First-principles data

| crystal | space group | system | measured | theory | remark | result |
|---|---|---|---|---|---|---|
| ordered Sn0.5Ge0.5S0.5Te0.5 | R3m, rhombohedral | - | - | HSE | doubtful: the step to a band edge, which was taken from another method's bands, may not hold here | calculated smallest direct gap 0.264 eV |
| rhombohedral GeTe | - | As atom occupying a Te lattice site, under +1% of biaxial strain in the (0001) plane, 1 in 16 | - | PET-MAD-S 1.6 (machine-learned potential) | - | ΔE_sub 0.50 eV |
| SrPbTi2O6 | Pmm2, orthorhombic | neutral vacancy on the Ti sublattice, 30-atom cell | - | GGA-PBE | - | mean outward NN displacement Δr around the defect 0.275 Å; maximum displacement of a host atom from its unrelaxed position 1.014 Å |
| (10-10) Li5In4 surface | P-3m1, trigonal | 8.2 Å film | - | r²SCAN | doubtful: the cells may differ in a second way, such as a distortion that only some of them made, so their differences needn't come from the stated change | vacuum work function 2.98 eV |
| AgAuCd2Sb2 | R3m, rhombohedral | - | - | MACE-MPA-0 (machine-learned potential) | without LO-TO splitting | top zone-centre optical mode 126 cm^-1 |
| Hf2TaS5Se | P3m1, trigonal | neutral vacancy on the S sublattice (site 2 of 5), 36-atom cell | - | GGA-PBE | - | N(E) within ~0.4 eV of E_F 0.368 states/eV per atom |
| ordered K2AgSb0.5As0.5 | Amm2, orthorhombic | - | - | SevenNet-l3i5 (machine-learned potential) | - | bulk modulus B_0 16 GPa |
| (110) L10 NiFe surface | P4/mmm, tetragonal | 8.9 Å film | - | GGA-PBE | - | vacuum work function 4.55 eV |
| HfZr | P-6m2 | (11-20) surface, 6.3 Å film | - | GGA-PBEsol | doubtful | N(E) within ~0.2 eV of E_F 1.102 states/eV per atom |
| (001) GeSiN2O surface | P21, monoclinic | 4.8 Å film | - | HSE06@PBE | - | ionization potential 7.42 eV |
| GaN | - | Pb atom occupying a Ga lattice site, 1 in 18 | - | PET-OMat-S (machine-learned potential) | - | ΔE_sub 3.76 eV |
| (101) C16 Zr2Fe surface | - | 4.2 Å film | - | GGA-PBEsol | - | N(E) within ~0.2 eV of E_F 1.252 states/eV per atom |
| (11-20) InBAs2 surface | R3m, rhombohedral | 5.7 Å film | - | PET-MAD-S 1.6 (machine-learned potential) | - | surface energy σ 0.29 J/m2 |
| Ba2SrZrTi2O9 | P-3m1, trigonal | - | - | MACE-MPA-0+D3(BJ) (machine-learned potential) | - | volume 13.3 A^3/atom |
| (10-10) C14 ZrAl2 surface | P63/mmc, hexagonal | 4.6 Å film | - | PET-MAD-S 1.6 (machine-learned potential) | - | surface energy σ 1.77 J/m2 |
| NiZnAl2 | P21/m | (100) surface, 6.2 Å film | - | GGA-PBE | - | vacuum work function 4.10 eV |
| (10-10) wurtzite InSb surface | - | 4.0 Å film | - | GGA-PBEsol | - | surface energy σ 0.36 J/m2 |
| GeCSi4 | C2221, orthorhombic | - | - | PET-OMAD-S (machine-learned potential) | - | bulk modulus B_0 111 GPa |
| ordered Ge0.5Si0.5O2 | Cmmm, orthorhombic | neutral vacancy on the Ge sublattice, under +2% of biaxial strain in the (001) plane ({001} on the underlying tetragonal axes), 24-atom cell | - | rSCAN | - | total magnetic moment per cell 3.965 μB; max. atomic spin moment m_s 0.532 μB |
| Janus PtSSe | P3m1, trigonal | - | - | LDA | doubtful: it includes the strain energy of another functional's geometry | formation energy per atom -0.47 eV/atom |
| (110) zinc-blende HgTe surface | - | 6.9 Å film | bulk HgTe (zincblende, F-43m): band gap = 0.0 eV (298 K, zero-gap, direct) | HSEsol | - | calculated smallest direct gap 1.377 eV |
| SnPt3S2Se6 | P3m1 | P substituting for Se (site 6 of 6), 1 in 24 | - | r²SCAN | - | N(E) within ~0.4 eV of E_F 0.144 states/eV per atom |
| ordered HfSe1.5Te0.5 | P21/m, monoclinic | neutral vacancy on the Se sublattice (site 1 of 3), 24-atom cell, from the pure elements | - | GGA-PBE | doubtful: it includes the strain energy of another functional's geometry | energy of formation 3.58 eV |
| (11-20) TaMoC2 surface | P-6m2, hexagonal | 8.9 Å film | - | GGA-PBE | - | vacuum work function 4.08 eV |
| (010) La2ScInO6 surface | P21/c, monoclinic | 11.7 Å film | - | MACE-MPA-0 (machine-learned potential) | - | surface energy σ 1.02 J/m2 |
| (110) 3C-SiC surface | F-43m, cubic | 6.2 Å film, hydrogen-capped | - | PBE+D3(BJ) | doubtful: it includes the strain energy of another functional's geometry | surface energy referenced to the bulk and molecular H2 0.212 J/m2 |
| YS | Immm, orthorhombic | - | - | GGA-PBE | - | N(E) within ~0.4 eV of E_F 0.447 states/eV per atom; direction-averaged ω_p 6.725 eV; product of resistivity and electron mean free path, averaged over directions 10.14 10⁻¹⁶ Ω m² |
| (110) rock-salt MgS surface | Fm-3m, cubic | 9.2 Å film | - | PBE+D3(BJ) | - | ionization potential 5.11 eV |
| YIn2AlO6 | R3 | neutral In-on-Y antisite, 40-atom cell | - | GGA-PBEsol | - | mean outward NN displacement Δr around the defect -0.041 Å; maximum displacement of a host atom from its unrelaxed position 0.096 Å |
| RuAl | R-3m, rhombohedral | neutral vacancy on the Al sublattice, under +1% of biaxial strain in the (111) plane, 32-atom cell | - | revPBE | - | N(E) within ~0.4 eV of E_F 0.858 states/eV per atom |
| wurtz-stannite Li2CdSnS4 | - | As atom occupying a S lattice site (site 2 of 3), 1 in 16 | - | GGA-PBE | - | lattice parameter a 7.994 Å; unit-cell parameter b 7.124 Å; lattice constant c 6.657 Å; mean distance between the dopant and its 4 nearest neighbours 2.661 Å; change in average atomic volume 1.297 % |
| Cd2SSe | R3m | N substituting for S, 1 in 7 | - | GGA-PBEsol | - | calculated largest energy gap near the Fermi level 0.515 eV; calculated E_LUMO − E_HOMO 0.000 eV |